* (2×1) Si(100) with Br on every dimer atom, one each, etch step (*Si)SiBr3 → *SiBr + SiBr2(g) (SiBr2 leaving; once the site has reacted with 2 HBr), in-plane supercell area: 1.18 nm2: transition-state theory on RPBE//r²SCAN+rVV10 (remark: r2SCAN+rVV10 missed its lab check on barriers; includes the strain of a crowded layer) log10 of the first-order rate constant k (s⁻¹) for crossing the barrier at 25 °C 0.6, log10 of the first-order rate constant k (s⁻¹) for crossing the barrier at 250 °C 6.1, log10 of the first-order rate constant k (s⁻¹) for crossing the barrier at 600 °C 9.0